O-Ru(C₆H₆)(chd·H)*-modified a-HfO₂ (6.7 OH per square nanometre), the chemisorbed product of O-H* + Ru(C₆H₆)(chd) → O-Ru(C₆H₆)(chd·H)*, H2 adsorbed, 1.19 nm² cell by r²SCAN+rVV10 (remark: one patch of a glass that a learned potential made) => μ_cell(after adsorption) − μ_cell(before adsorption), positive for the positive end outward 0.01 e Å, zero-point vibrational energy correction to E_ads 0.06 eV, harmonic adsorption entropy at 250 °C and 1 bar -73 J/(mol K)
amorphous Si3N4 with 4.3 NH2 and 4.3 NH per nm², carrying the product of N-H* + MoCp2H2 → N-MoH2(C5H5)* + CpH, H2 adsorbed, 1.16 nm² cell by r²SCAN+rVV10 (remark: includes a rearrangement of the surface; one patch of a glass that a learned potential made; the slab has a lower form) => μ_cell(after adsorption) − μ_cell(before adsorption), positive for the positive end outward 0.22 e Å, zero-point vibrational energy correction to E_ads 0.18 eV, harmonic adsorption entropy at 250 °C and 1 bar -131 J/(mol K)
clean W(110), H2O adsorbed on a full inhibitor layer of methanethiol (bound by MeSH → CH3S* + ½ H2; 8.1 per nm²), 1.48 nm² cell by r²SCAN+rVV10 => μ_cell(after adsorption) − μ_cell(before adsorption), positive for the positive end outward -0.18 e Å, work function change upon adsorption 0.21 eV, zero-point vibrational energy correction to E_ads 0.07 eV, harmonic adsorption entropy at 250 °C and 1 bar -127 J/(mol K)
clean Mo(110), WCl5 adsorbed, 1.12 nm² cell by r²SCAN+rVV10 => μ_cell(after adsorption) − μ_cell(before adsorption), positive for the positive end outward -0.46 e Å, work function change upon adsorption 0.69 eV, zero-point vibrational energy correction to E_ads 0.01 eV, harmonic adsorption entropy at 250 °C and 1 bar -194 J/(mol K)
clean TiN(100) surface, bis(acetylacetonato)dioxomolybdenum adsorbed, 1.78 nm² cell by r²SCAN+rVV10 (remark: crowded by its periodic images; the adsorbed molecule has a nearly broken bond) => μ_cell(after adsorption) − μ_cell(before adsorption), positive for the positive end outward -0.05 e Å, work function change upon adsorption 0.03 eV, zero-point vibrational energy correction to E_ads 0.00 eV, harmonic adsorption entropy at 250 °C and 1 bar -266 J/(mol K)
clean Cu(111), tris(acetylacetonato)rhodium adsorbed, 1.48 nm² cell by r²SCAN+rVV10 (remark: a lower, reacted state exists) => μ_cell(after adsorption) − μ_cell(before adsorption), positive for the positive end outward 1.17 e Å, work function change upon adsorption -1.43 eV, zero-point vibrational energy correction to E_ads -0.05 eV, harmonic adsorption entropy at 250 °C and 1 bar -219 J/(mol K)
clean Ru(0001), H2 adsorbed on a full inhibitor layer of diethyl sulfide (bound by Et2S → C2H5S* + C2H5*; 2.5 per nm²), 1.57 nm² cell by r²SCAN+rVV10 (remark: a bond of the adsorbed molecule is much longer than in the gas; the reference surface relaxed to a lower form) => μ_cell(after adsorption) − μ_cell(before adsorption), positive for the positive end outward 0.03 e Å, work function change upon adsorption -0.04 eV, zero-point vibrational energy correction to E_ads 0.08 eV, harmonic adsorption entropy at 250 °C and 1 bar -106 J/(mol K)
fluorine-functionalized amorphous SiO₂ at a coverage of 4.1 F/nm², (1-ethyl-1,4-cyclohexadiene)(ethylbenzene)ruthenium adsorbed, 1.45 nm² cell by r²SCAN+rVV10 (remark: crowded by its periodic images; one patch of a glass that a learned potential made; the slab has a lower form) => μ_cell(after adsorption) − μ_cell(before adsorption), positive for the positive end outward -0.09 e Å, zero-point vibrational energy correction to E_ads 0.02 eV, harmonic adsorption entropy at 250 °C and 1 bar -197 J/(mol K)
clean RuO₂(110) surface, tetrakis(dimethylamido)hafnium adsorbed, 1.18 nm² cell by r²SCAN+rVV10 (remark: r2SCAN+rVV10's magnetism here may be an artefact) => μ_cell(after adsorption) − μ_cell(before adsorption), positive for the positive end outward 1.14 e Å, work function change upon adsorption -1.73 eV, zero-point vibrational energy correction to E_ads 0.17 eV, harmonic adsorption entropy at 250 °C and 1 bar -313 J/(mol K)
θ-TaN(0001), with a full layer of NH in the places of the next N, MoF6 adsorbed, 0.89 nm² cell by r²SCAN+rVV10 (remark: includes a rearrangement of the surface) => μ_cell(after adsorption) − μ_cell(before adsorption), positive for the positive end outward -1.33 e Å, work function change upon adsorption 2.71 eV, zero-point vibrational energy correction to E_ads 0.02 eV, harmonic adsorption entropy at 250 °C and 1 bar -164 J/(mol K)
amorphous Ta₂O₅ carrying chemisorbed O-Mo(PhEt)(PhEt·H)* (from Mo(PhEt)2 + O-H*, H added to one PhEt), 4.7 OH per nm², H2 adsorbed, 1.27 nm² cell by r²SCAN+rVV10 (remark: includes a rearrangement of the surface; one patch of a glass that a learned potential made; the precursor's own reaction is doubtful; the slab has a lower form) => μ_cell(after adsorption) − μ_cell(before adsorption), positive for the positive end outward 0.32 e Å, zero-point vibrational energy correction to E_ads 0.06 eV, harmonic adsorption entropy at 250 °C and 1 bar -77 J/(mol K)
a-MoO₃ with 4.1 OH/nm² (Mo native oxide model), H2O adsorbed on a full inhibitor layer of butanethiol (bound by BuSH + OH* → C4H9S* + H2O; 4.1 per nm²), 1.46 nm² cell by r²SCAN+rVV10 (remark: one patch of a glass that a learned potential made) => μ_cell(after adsorption) − μ_cell(before adsorption), positive for the positive end outward 0.01 e Å, zero-point vibrational energy correction to E_ads 0.09 eV, harmonic adsorption entropy at 250 °C and 1 bar -139 J/(mol K)
(OH + H)/Si(100)-(2×1) (1 OH and 1 H per dimer, all OH on the same side of the row), tricarbonyl(trimethylenemethane)ruthenium adsorbed, 1.18 nm² cell by r²SCAN+rVV10 => μ_cell(after adsorption) − μ_cell(before adsorption), positive for the positive end outward -0.05 e Å, zero-point vibrational energy correction to E_ads 0.03 eV, harmonic adsorption entropy at 250 °C and 1 bar -179 J/(mol K)
Co(0001)-(1×1)-H with H in fcc sites, bis(ethylcyclopentadienyl)ruthenium adsorbed, 0.84 nm² cell by r²SCAN+rVV10 (remark: crowded by its periodic images) => μ_cell(after adsorption) − μ_cell(before adsorption), positive for the positive end outward 0.20 e Å, work function change upon adsorption -0.42 eV, zero-point vibrational energy correction to E_ads -0.01 eV, harmonic adsorption entropy at 250 °C and 1 bar -175 J/(mol K)
hydrogen-passivated Si₀.₅Ge₀.₅(100)-(2×1) surface with a single H on every dimer atom, SiH3Cl adsorbed, 1.22 nm² cell by r²SCAN+rVV10 (remark: one random arrangement of the alloy) => μ_cell(after adsorption) − μ_cell(before adsorption), positive for the positive end outward -0.11 e Å, zero-point vibrational energy correction to E_ads 0.02 eV, harmonic adsorption entropy at 250 °C and 1 bar -133 J/(mol K)